Simulation summary

formula	case	theory	theoretical bandgap [eV]
AuBr	ultrathin sheet, isotropic in-plane strain of +2%	PBE0@PBE	3.9